Computed values

According to ωB97M-V/SMD//B3LYP-D4 with no outer waters, [Mn(NH2OH)(OH)(H2O)4]⁺(aq) (octahedral, sextet, ligand bound by 1 amine N, protonated at O on N; ligand, in any protonation state: hydroxylamine) has a HOMO energy of -8.648 eV, a LUMO energy (may be a diffuse state) of 0.462 eV, a continuum solvation energy of -345.0 kJ/mol and a dipole moment (about the center of mass) of 10.57 D.

According to HSE06 on r2SCAN geometries, a Zn atom (neighbours O at 1.92, 1.93 and 1.96 Å; H at 1.64 Å; nearest metal Ga at 2.99 Å; 1.64 Å from the defect) at interstitial H (charge -1; as H on metal; nearest metals Zn at 1.6 Å, In at 1.8 Å, In at 3.2 Å, In at 3.4 Å and Ga at 3.5 Å) in amorphous mixed oxide of indium, gallium and zinc in the atomic proportions 2:1:1 (remark: such values missed their lab check; a learned potential made the glass; usually not the lowest form at this charge; includes a lasting rearrangement of the glass) has a quadrupole coupling C_Q of ⁶⁷Zn of 11.4 MHz and a field-gradient asymmetry η of 0.81.

According to r²SCAN, an O atom (bonded to 1 Ga and 3 Zn; 3.69 Å from the defect) at interstitial H (charge +1; as a hydroxyl; nearest metals Zn at 2.2 Å, Ga at 2.4 Å, In at 2.7 Å, Ga at 2.8 Å and In at 2.9 Å) in a-InGaZnO4 (remark: such values missed their lab check; a learned potential made the glass) has a quadrupole coupling C_Q of ¹⁷O of -1.44 MHz and a field-gradient asymmetry η of 0.45.

According to r²SCAN, interstitial F at the Σ7 (321)[-111] symmetric tilt grain boundary in CsCl-type RuAl (one segregated atom for every 1.00 nm² of boundary) (remark: not checked against measurements) has a segregation energy from an interstitial site in bulk RuAl (negative if bound) (most stable site) of -2.19 eV.

According to CCSD(T)//PBE0-D3(BJ), the gas-phase reaction [CuEt]2 → 2 CuEt (remark: not checked against measurements; the dimer is a loose pair) has a dissociation enthalpy at 298 K of 149.3 kJ/mol.

At the r²SCAN level, substitutional P on the Ni sublattice at the Σ7 (321)/[-111] STGB in CsCl-type NiAl (Ni-site substitution at the loosest site, GB area per solute 0.92 nm²) (remark: not checked against measurements) shows a segregation energy from a substitutional site in bulk NiAl (negative if bound) of -1.65 eV.

According to rev-vdW-DF2, Nb3I8 [R-3m] (remark: open d shells are described poorly without a U) has a highest phonon frequency, without LO-TO splitting of 252 cm-1, a zero-point energy of 0.023 eV/atom and a vibrational entropy at 298 K per mole of formula units of 457.9 J/(mol K).

According to binary-encounter-Bethe (BEB) theory on Hartree-Fock orbitals with an ωB97M-V threshold, gaseous TMDSO (name: 1,1,3,3-tetramethyldisiloxane) (remark: not checked against measurements) has a total electron-impact ionization cross section at 100 eV of 18.7 Å², a total electron-impact ionization cross section at 200 eV of 14.7 Å², a total electron-impact ionization cross section at 500 eV of 8.57 Å² and a total electron-impact ionization cross section at 1000 eV of 5.18 Å².

At the r2SCAN + T-matrix level, Li(Si) in diamond cubic Si (charge state -1, 2 unpaired electrons) (remark: not checked against measurements; leaves out scattering by the defect's spin or reorientation; rough, as its electronic state depends on the k-points; rough, as an atom is too loosely held to be harmonic) shows a resonant phonon-scattering frequency of 1.2 THz.

At the r2SCAN + a wind-force scattering model level, the migration of a substitutional Mn impurity atom into a neighboring V_Rh in Rh [Fm-3m] (hop length 2.69 Å, hop vector (0, 0.5, 0.5) in units of the lattice vectors a, b, c) (remark: this method missed its lab check; its sign is often wrong in transition metals) shows an electron-wind coefficient K, the wind's effective charge times the resistivity (negative if pushed along the electron flow) (current along the jump) of 23 μΩ cm.

At the LAK on r2SCAN geometries level, an O atom (neighbours Ga at 1.86 Å (which has 4 O), Ga at 1.90 Å (4 O), Ga at 1.92 Å (4 O); 2.61 Å from the defect) at an O vacancy (charge 0; the missing O was bonded to 2 In and 1 Ga; nearest metals In at 1.6 Å, In at 1.8 Å, Ga at 2.2 Å, Ga at 3.6 Å and Ga at 3.7 Å) in amorphous indium gallium oxide with an atomic In:Ga ratio of 1:1 (remark: such values missed their lab check; a learned potential made the glass) shows a quadrupole coupling C_Q of ¹⁷O of 5.19 MHz and a field-gradient asymmetry η of 0.19.

According to ωB97X-D3(BJ), gaseous Al(acac)⁻ (doublet, anion of: (acetylacetonato)aluminium) has a Hirshfeld charge on the Al atom of -0.07 e, a Hirshfeld charge on the acetylacetonato ligand of -0.93 e, a Hirshfeld spin population on the Al atom of 0.02 and a Hirshfeld spin population on the acetylacetonato ligand of 0.98.

According to optB88-vdW//rev-vdW-DF2, the reaction Ru(tmm)* + O* → Ru(CH2C(CH)CH2)* + OH* on Ru(10-15) (tmm: trimethylenemethane) (remark: this method puts whole depositions too far uphill) has a reaction energy (each species adsorbed separately) of 0.25 eV.

At the HSE06 level, interstitial Ir in α-quartz SiO2 [P3221] (net spin 1 μB at charge +2 and 2 μB at charge +1, in a metastable form at charge +1) (remark: a lower electronic state was found; such energies were too low in their lab check) shows a vertical emission energy if radiative (electron capture at charge +2) of 3.22 eV, a vertical photoionization energy (electron release from charge +1) of 6.75 eV, a vertical emission energy if radiative (hole capture at charge +1) of 1.07 eV and a vertical photoionization energy (hole release from charge +2) of 4.60 eV.

At the r2SCAN + spin-orbit coupling level, L21 ScCu2In (remark: not checked against measurements) shows a product ρλ of resistivity and mean free path (constant mean free path) of 13.6 ×10⁻¹⁶ Ω m².

At the LAK on r2SCAN geometries level, antimony-doped 4H-SiC (P6_3mc) with [Sb_Si] = 3.8×10²⁰ cm⁻³ (0.781% of that sublattice) (neutral dopant in a periodic supercell, hexagonal site with 4 C neighbors, undoped r2SCAN lattice parameters, 3m site symmetry, without SOC) (remark: the same calculation in HSE06 missed its lab check; another form is close in energy, and other methods may prefer it) shows a theoretical change in the band gap (undoped host with as many electrons in jellium) of -0.009 eV, an optical effective mass (undoped host with as many electrons in jellium) of 0.421 m_e and a unscreened plasma energy (undoped host with as many electrons in jellium) of 1.11 eV.

According to scalar-relativistic r2SCAN, an isolated neutral Fe–Xe atom pair (lowest-lying state found, measured from the free-atom dissociation limit) (remark: not checked against measurements) has an interaction energy (2.2 Å apart) of 1.321 eV, an interaction energy (2.4 Å apart) of 0.591 eV, an interaction energy (2.6 Å apart) of 0.271 eV, an interaction energy (2.8 Å apart) of 0.125 eV, an interaction energy (3 Å apart) of 0.053 eV and an interaction energy (3.25 Å apart) of 0.010 eV.

At the scalar-relativistic PBE0 level, an isolated neutral Ni–Te atom pair (lowest electronic state found, head-on collision, vs. center-of-mass energy) (remark: not checked against measurements) shows a distance of closest approach (at 1000 eV) of 0.625 Å and a distance of closest approach (at 3000 eV) of 0.4512 Å.

At the ωB97M-V//ωB97X-D3(BJ) level, Mo(O)H2 → Mo(O)H + H (gas phase) (remark: not checked against measurements) shows a bond dissociation energy at 0 K of 2.98 eV.

At the HSE06 (partly with r2SCAN force constants) + T-matrix and Boltzmann transport level, H(i) in zinc-blende GaAs [F-43m] (q = +1, no scattering by free electrons or holes) (remark: the same calculation in r2SCAN missed its lab check on dopants that give free carriers; the defect's scattering is probably a little low; from a small supercell, whose images affect the defect strongly; rough, as an atom is too loosely held to be harmonic) shows a threshold defect concentration (lowering the lattice thermal conductivity at 300 K by 10%) of 9.9e+18 cm⁻³ and a threshold defect concentration (lowering the lattice thermal conductivity at 300 K by 50%) of 1.9e+20 cm⁻³.

According to r²SCAN, silicon-doped tetragonal-phase ZrO2 (P42/nmc), doping level 6.25% of cation sites (coherent with the (111) plane of the polar phase at +2% biaxial strain, in its own most stable orientation, one SQS supercell (Zr30Si2O64)) (remark: not checked against measurements; the tetragonal cell is distorted, and is tetragonal only on average) has a mean optical permittivity of 4.90.

According to r²SCAN, a-In-Ga-O (In:Ga = 1:5) containing an H_i defect (charge -1, hydroxyl O bonded to In at 2.13 and 2.23 Å, next O at 1.99 Å from H) (remark: a learned potential made the glass; this method's wavenumbers just missed their lab check) has a harmonic O-H stretch wavenumber of 3563 cm-1, a O-H bond length of 0.974 Å and a Bader charge of H of 0.60 e.

According to LAK + Boltzmann transport with a constant mean free path, CuAu-type NaBi (r²SCAN geometry) (remark: the same calculation in r2SCAN missed its lab check; without dispersion, so weakly bound layers or chains may lie too far apart; the lattice has imaginary phonons at 295 K in one or more functionals; so anisotropic that a polycrystal's value can lie far from the mean) has an apparent carrier density from the size of the mean Hall coefficient at 295 K of 3.75 ×10²² cm⁻³ and a Hall mobility at 295 K per nm of mean free path of 1.35 cm²/(V s).

According to DLPNO-CCSD(T)/CBS//B3LYP-D4 plus ωB97M-V/SMD solvation, the aqueous-phase H2O2 oxidation of the SiH2(OH)-SiH2F cluster model of Si at its Si-Si bond (3 extra explicit H2O, [etchant] = 1 M, multistep oxidation pathway) (remark: this method missed its lab check; in ωB97M-V/SMD it lies below a neighboring minimum, so is no barrier from that side) has a Gibbs energy of the first transition state relative to the separated reactants (Si-O forms and H transfer, 25 °C) of 46.2 kJ/mol.